{"formula": "Rb2CeW3O12", "sg": "R-3m", "xc": "r²SCAN shifted to the HSE06 gap", "onset of direct absorption at 1 per μm [eV]": 3.72, "calculated onset above band gap [eV]": 0.39, "onset of direct absorption at 10 per μm [eV]": 3.98, "direct absorption at 589 nm [per μm]": 0.00, "efficiency of an ideal solar cell 0.5 μm thick by direct absorption [%]": 0.6}
{"formula": "GeAs2Te4", "sg": "Pnma", "xc": "r²SCAN+rVV10", "shear modulus [GPa]": 10.4, "Young's modulus [GPa]": 27.6, "Poisson ratio": 0.33, "density [g/cm³]": 5.95, "hydrostatic bulk modulus [GPa]": 24.6, "universal anisotropy index": 27, "experimental value": "GeAs2Te4 (trigonal, R-3m): density = 6.26 g/cm³ (X-ray density)"}
{"formula": "Sr2PdAg3Zn4", "sg": "P-4m2", "xc": "DFT (r2SCAN)", "volume [Å³/atom]": 21.2}
{"formula": "SrPtH2Cl8", "sg": "P-1", "xc": "r²SCAN+rVV10 shifted to the HSE06 gap", "refractive index at long wavelengths": 1.89, "electronic permittivity": 3.56, "refractive index at 589 nm": 1.95, "birefringence at long wavelengths": 0.095, "birefringence at 589 nm": 0.096, "Abbe number": 16}
{"formula": "HfZrBi4", "sg": "P2/m", "xc": "r²SCAN+rVV10", "colour CIELAB (L*)": 80, "colour CIELAB (a*)": 1, "colour CIELAB (b*)": 2, "colour CIELAB (C*)": 3}
{"formula": "Zr2AlSi3", "sg": "Amm2", "xc": "DFT (r2SCAN)", "reflectance (450 nm) [%]": 49, "reflectance (550 nm) [%]": 50, "reflectance (633 nm) [%]": 48, "reflectance (650 nm) [%]": 48}
{"formula": "NbNi14Sb", "sg": "P4/mmm", "xc": "DFT (r2SCAN)", "nearest neighbours (Ni–Ni) [Å]": 2.45, "nearest neighbours (Nb–Ni) [Å]": 2.54, "nearest neighbours (Ni–Sb) [Å]": 2.54}
{"formula": "MnIn2Ti2S6", "sg": "C2/m", "xc": "DFT (r2SCAN)", "band centre from the Fermi level (filled shells, Ti 3d) [eV]": -3.70, "electrons per atom (filled shells, S 3p)": 4.7, "band centre from the Fermi level (filled shells, S 3p) [eV]": -3.85}
{"formula": "HfAg", "sg": "P4/nmm", "xc": "DFT (r2SCAN)", "nearest neighbours (Ag–Ag) [Å]": 2.85, "nearest neighbours (Hf–Ag) [Å]": 2.91}
{"formula": "Mg2TiRh5B2", "sg": "P4/mbm", "xc": "DFT (r2SCAN)", "volume [Å³/atom]": 12.9}
{"formula": "Y5PtGa2", "sg": "Pbam", "xc": "DFT (r2SCAN)", "states at the Fermi level [per eV per atom]": 0.64}
{"formula": "MgInTiS4", "sg": "Imma", "xc": "DFT (r2SCAN)", "distance to the next valence band of its spin [eV]": 1.34}
{"formula": "Ti2NbSi", "sg": "Cmcm", "xc": "DFT (r2SCAN)", "electrons per atom (filled shells, Ti 3d)": 2.9, "band centre from the Fermi level (filled shells, Ti 3d) [eV]": -1.39, "electrons per atom (filled shells, Nb 4d)": 4.4, "band centre from the Fermi level (filled shells, Nb 4d) [eV]": -1.68, "electrons per atom (filled shells, Si 3p)": 3.1, "band centre from the Fermi level (filled shells, Si 3p) [eV]": -2.99}
{"formula": "KBC9N3F5", "sg": "P2_1/c", "xc": "DFT (r2SCAN)", "shear modulus [GPa]": 4.4, "Young's modulus [GPa]": 11.5, "Poisson ratio": 0.32, "density [g/cm³]": 1.74, "hydrostatic bulk modulus [GPa]": 10.4, "universal anisotropy index": 0.58}
{"formula": "Sr2GaSn3", "sg": "Cm", "xc": "DFT (r2SCAN)", "states at the Fermi level [per eV per atom]": 0.36}
{"formula": "Sr3Al2TiO9", "sg": "P-3m1", "xc": "DFT (r2SCAN)", "bulk modulus [GPa]": 173}